Computed values

Formula	Space group	Case	Functional	Remark	Result
Co6 Mn1 Mo1	P6̄m2	-	N12	-	density of states within about 0.2 eV of the Fermi energy 1.423 states/eV per atom; electron spin polarization in an energy window around E_F 41.81 %; max. atomic spin moment m_s 1.899 Bohr magnetons
Cu1 Ni4 Pt3	Pmm2	-	HSE	doubtful	cell volume per atom 13.2 Å^3/atom
Ba1 O3 Sn2	C2/c	-	vdW-DF-C09	doubtful: it includes the strain energy of another functional's geometry	E_f -1.95 eV/atom
In3 N7 Sc4	I4/mmm	-	SOGGA11-X	-	strong-absorption edge at α = 10 × 10⁴ cm⁻¹ 4.530 eV; R at 589 nm 18.80 %; refractive index at 589 nm 2.531; optical constant k at λ = 589 nm 0.000; refractive index at 193 nm 3.378; optical constant k at λ = 193 nm 1.363
C₂₆H₁₆S₂	P2₁/c	-	HSE06+D3	-	calculated min. direct gap 3.160 eV
Bi1 In2 Ni3	P6/mmm	-	rSCAN	-	density of states within about 0.2 eV of the Fermi energy 0.672 states/eV per atom
Cu4 Ge3 Sr1	P4/mmm	lattice fixed to that of SrAg₄Ge₃	HSE	-	calculated band-gap energy 0.00 eV
ordered In₀.₂₅Al₀.₇₅Sb₀.₇₅As₀.₂₅	P3m1	under biaxial strain of +2% in the (112̄0) plane	GGA-PBEsol	-	calculated band-gap energy 0.00 eV
rock-salt NpS	-	-	GGA-PBEsol	-	cell volume per atom 19.9 Å^3/atom
Fe1 N1 Zr2	P6₃/mmc	-	HSE	-	calculated band-gap energy 0.00 eV
CuBeSe2	I-42d	-0.5% uniaxial strain along [110]	GGA-PBEsol	-	cell volume per atom 18.3 Å^3/atom
Ni4Pt4Cu	I4/mmm	+1.5% biaxial strain in the (110) plane	PBEsol+DMFT	-	maximum long-time d-shell magnetic moment in the paramagnetic phase 0.381 Bohr magnetons; maximum equal-time d-shell moment 1.049 Bohr magnetons; quasiparticle mass enhancement factor m*/m_b 1.819